DFT results

Calculations on orthorhombic ZnAgRbSe₂ (Cmme) with r2SCAN+rVV10 shifted to the HSE06 gap yield an index of refraction for a-polarized light (589 nm) of 2.50, a refractive index along the b axis at 589 nm of 2.38 and a refractive index n_c at 589 nm of 2.49.
With r2SCAN+rVV10 shifted to the HSE06 gap, we obtain for monoclinic GaCdCsBr₄ (P2₁/m) a refractive index along the b axis at 589 nm of 1.97, a refractive index at 589 nm in a direction 52° from the a axis of 2.01 and a n(589 nm) at 28° from c of 2.05.